Simulation summary

Compound, Symmetry, Functional, Mean distance from I to its 4 nearest neighbours [Å]
BaNCSI, P21/m, PBEsol, 3.474
Ca6As2ICl2Br3, Pmm2, PBEsol, 3.007